B8 aluminum phosphide (0001) (outermost layer a half layer of P, subsurface Al) was studied in r²SCAN, where its mean in-plane tensile surface stress equals 0.4 N/m. The (10-1) surface of La6As5Te (C2/m) (ending in La over La4As5Te) was studied in r2SCAN+rVV10, where its mean in-plane tensile surface stress equals 1.1 N/m. The (10-10) surface of Na3Sr3GaP4 (P63mc) (ending in Sr over 2 Na) was studied in r2SCAN+rVV10, where its mean in-plane tensile surface stress equals 0.4 N/m. Within r2SCAN+rVV10, USbTe (100) (P4/nmm) (outermost layer a half layer of USbTe, subsurface USbTe) is found to have a mean in-plane tensile surface stress of 1.1 N/m.